DFT results

| Formula | Symmetry | System | Theory | Remark | Result |
|---|---|---|---|---|---|
| Ta2Ge (100) | Pnma | 13.6 Å film | DFT-HSE06 | - | DOS within ~0.2 eV of E_F 0.353 states/eV per atom |
| Y5PtS4 (100) | I4/mmm | 3.9 Å film | vdW-DF-cx | - | DOS within ~0.2 eV of E_F 1.317 states/eV per atom |
| AgCuAl3 (11-20) | P-3m1 | 8.4 Å film | DFT-HSE06 | - | DOS within ~0.2 eV of E_F 0.286 states/eV per atom |
| Ca2LaY (110) | P4mm | 5.3 Å film | DFT-PBEsol | doubtful | DOS within ~0.2 eV of E_F 1.691 states/eV per atom |
| AuSnBi2 (100) | Pmmn | 3.9 Å film | DFT-PBEsol | doubtful | DOS within ~0.2 eV of E_F 0.469 states/eV per atom |
| Ta8Au | I4/mmm | - | DFT-PBEsol | - | DOS within ~0.2 eV of E_F 0.755 states/eV per atom; G_H 75.24 GPa; VRH-averaged elastic modulus E 201.9 GPa; elastic stiffness constant C11 290.6 GPa; elastic stiffness constant C12 181.3 GPa; elastic stiffness constant C13 170.6 GPa |
| Mg2LaAs2 | P-3m1 | - | DFT (LDA) | - | DOS within ~0.2 eV of E_F 0.392 states/eV per atom |
| Ru2PtNiAl4 | P4mm | - | DFT (LDA) | - | DOS within ~0.2 eV of E_F 0.413 states/eV per atom |
| Sc2Ti2Ge2N (100) | I4/mmm | 6.0 Å film | DFT-r2SCAN | - | DOS within ~0.2 eV of E_F 0.918 states/eV per atom |
| Y2Mo2Ge2C (100) | C2/m | 4.6 Å film | DFT-PBEsol | - | DOS within ~0.2 eV of E_F 0.707 states/eV per atom |
| HfPtNiIn | - | slab cut parallel to the (110) plane, about 9 Å thick | DFT-HSE06 | - | DOS within ~0.2 eV of E_F 0.449 states/eV per atom |
| YScPd2Ga2 | P-3m1 | (11-20) surface, 8.8 Å film | MS1 | - | DOS within ~0.2 eV of E_F 0.795 states/eV per atom |
| TiTaSn (001) | I4/mmm | 14.6 Å film | DFT-PBEsol | - | DOS within ~0.2 eV of E_F 0.600 states/eV per atom |
| PdNiAu2Sn6 | P21/c | (010) surface, 9.6 Å film | DFT-r2SCAN | - | DOS within ~0.2 eV of E_F 0.460 states/eV per atom |
| Ba2Pt4InSn (10-10) | P-3m1 | 12.0 Å film | DFT-PBEsol | - | DOS within ~0.2 eV of E_F 0.566 states/eV per atom |
| Au3Ag2 (110) | P4/m | 4.5 Å film | DFT (LDA) | - | DOS within ~0.2 eV of E_F 0.227 states/eV per atom |
| MgGa3 (111) | Pm-3m | 11.9 Å film | DFT-HSE06 | - | DOS within ~0.2 eV of E_F 0.300 states/eV per atom |
| TbIr2Si2 | P4/nmm | (100) surface, 6.1 Å film | optPBE-vdW | - | DOS within ~0.2 eV of E_F 1.349 states/eV per atom; near-E_F spin polarization -62.21 %; largest single-site spin moment (m_max) 5.681 μB |
| Ta3Al | Cmcm | - | r2SCAN+rVV10+SOC | - | DOS within ~0.2 eV of E_F 0.467 states/eV per atom |
| HfZr4C4N (110) | I4/mmm | 4.6 Å film | HSEsol | - | DOS within ~0.2 eV of E_F 0.208 states/eV per atom |
| Ti2TaW2Mo4 (100) | C2/m | 12.7 Å film | GAM | - | DOS within ~0.2 eV of E_F 0.922 states/eV per atom |
| InAuCuBi (11-20) | P3m1 | 6.5 Å film | DFT-r2SCAN | - | DOS within ~0.2 eV of E_F 0.513 states/eV per atom |
| Ba3Al2GeSi | - | slab cut parallel to the (100) plane, about 11 Å thick (on the ordered crystal's own axes), with Cd for the outermost Al | DFT-PBEsol | - | DOS within ~0.2 eV of E_F 0.738 states/eV per atom |
| BaIr2PdGa4 | R-3m | - | DFT-PBEsol | - | DOS within ~0.2 eV of E_F 0.347 states/eV per atom; G_H 47.56 GPa; VRH-averaged elastic modulus E 122.4 GPa; elastic stiffness constant C11 202.7 GPa; elastic stiffness constant C12 85.79 GPa; elastic stiffness constant C13 53.11 GPa |
| La2Rh2Ga (110) | Cmce | 5.1 Å film | r2SCAN+SOC | - | DOS within ~0.2 eV of E_F 0.823 states/eV per atom |
| Na2Fe2OSe2 (100) | I4/mmm | 10.0 Å film | HSE12s | - | DOS within ~0.2 eV of E_F 0.048 states/eV per atom; near-E_F spin polarization -8.26 %; largest single-site spin moment (m_max) 3.518 μB |
| orthorhombic gersdorffite (NiAsS) | - | (010) facet, 5.6 Å film | BEEF-vdW | - | DOS within ~0.2 eV of E_F 0.898 states/eV per atom |
| RhPd4Zn5 | P4/mmm | (101) surface, 8.9 Å film | DFT-HSE06 | - | DOS within ~0.2 eV of E_F 0.263 states/eV per atom |
| Ti3Ta | Imm2 | (100) surface, 7.0 Å film | DFT-PBEsol | - | DOS within ~0.2 eV of E_F 1.502 states/eV per atom |
| MnCuGa | P-6m2 | - | DFT-r2SCAN | - | DOS within ~0.2 eV of E_F 0.468 states/eV per atom; mean Fermi velocity ⟨v_F⟩ 5.604 10⁵ m/s; near-E_F spin polarization -51.50 %; largest single-site spin moment (m_max) 3.598 μB |
| V3W3Cr2 | - | slab cut parallel to the (010) plane, about 8 Å thick ({110} on the underlying tetragonal axes), with Nb for the outermost V | DFT-PBEsol | - | DOS within ~0.2 eV of E_F 0.840 states/eV per atom |
| TiIr | - | slab cut parallel to the (010) plane, about 8 Å thick ({110} on the underlying tetragonal axes) | DFT-PBEsol | - | DOS within ~0.2 eV of E_F 1.017 states/eV per atom |